Crystal & Symmetry & Case & Functional & Remark & Result \\
\hline
(11$\bar{2}$0) Pb$_2$CdSnSe$_4$ surface & #160 & 8.4 Å slab & r²SCAN & - & computed energy band gap 1.28 eV \\
Sc$_2$Zr$_3$N$_4$ & #164 & Bi$_\text{Sc}$, 1-in-8 replacement & r²SCAN & - & DOS within ~0.4 eV of E$_F$ 0.337 states/eV per atom \\
Sc$_3$Ir$_2$Sn & #123 & - & r²SCAN & - & unit-cell parameter a 3.134 Å; unit cell dimension c 11.49 Å \\
(11$\bar{2}$0) FrKCl$_2$ surface & #166 & 11.7 Å slab & PBEsol+SOC & - & ionization potential (IP) 5.49 eV \\
ScZrGa$_4$ & #44 & Ta$_\text{Sc}$, 25% Ta-doped & HSE & - & DOS within ~0.4 eV of E$_F$ 0.237 states/eV per atom \\
(101) Rb$_2$TeO$_2$F$_4$ surface & #87 & 10.2 Å slab & HSE & - & E$_{vac}$ − E$_{CBM}$ 2.08 eV \\
RhSn4 & I41/acd & (001) surface, 17.4 Å film & HISS & doubtful & DOS within ~0.2 eV of E$_F$ 0.206 states/eV per atom \\
K$_5$F$_4$Cl & #166 & neutral Va$_\text{F}$ (site 1 of 2), supercell size: 40 atoms & r2SCAN+rVV10 & - & computed largest spacing between adjacent energy levels near the Fermi level 3.718 eV; computed energy of the lowest unoccupied state relative to the highest occupied state 0.785 eV \\